At the DFT (r2SCAN) level, Na3ScIn2S6 (C2/m, #12) shows a magnetization M of 0.00 μB/atom.